DFT results

Compound	Space group	Theory	Bulk modulus [GPa]	experimental value
Ti4C2AsS	P-6m2	r2SCAN	185	-
Y3Ru2In	P4/mmm	r2SCAN	91	-
BaCuCrF7	Cc	r²SCAN+U	69	-
SrPdSb2	Cmcm	r²SCAN+rVV10	65	-
Sc6Ru5In	Immm	r2SCAN	137	-
Mg2Ru2Ge	P4/mbm	r2SCAN	124	-
BaZn2F6	P-31m	r2SCAN	67	-
Cu6CoF12	P-1	r²SCAN+U	78	-
CuFe2(PO4)3	R-3c	r²SCAN+U	135	-
Na2In2SeS3	C2	r²SCAN+rVV10	28	-
InSe (indium monoselenide)	Pnnm	r²SCAN+rVV10	32	InSe (phase not stated): bulk modulus 24 GPa
ScMnFeGe2	I-4m2	r2SCAN	96	-
NiSeCl	Pmmn	r²SCAN+rVV10	37	-
Ni2VSe4	C2/m	r2SCAN	75	-
Sc2Sb	I4/mmm	r2SCAN	72	-
K2CaYbBi2	P-4m2	r²SCAN+rVV10	19	-
PtGaCrO6	P42nm	r2SCAN	242	-
V12PdSi3	Pmmm	r2SCAN	199	-
InCr2VO6	R3	r²SCAN+U	214	-
ScRuRhSi	F-43m	r2SCAN	213	-
Hf2TiZn5	I4/mmm	r2SCAN	117	-
YbZn2As2	P-3m1	r2SCAN	68	-
Ca2HgSn	Fm-3m	r2SCAN	40	-
Ni4PtCu4	I4/mmm	r2SCAN	188	-
Nb6FeRu	I4/mmm	r2SCAN	191	-
MnIrSi	P-62m	r2SCAN	201	-
CeReB4	Pbam	r2SCAN	241	-
ScVO2(SeO3)2	P21/c	r2SCAN	42	-
YFe2Si2	I4/mmm	r2SCAN	130	-
HfNiPdZn	F-43m	r2SCAN	166	-
Pd6Sn2Ge	P-62m	r2SCAN	151	-
CaTa2O6 (calcium metatantalate)	P42/mnm	r2SCAN	189	-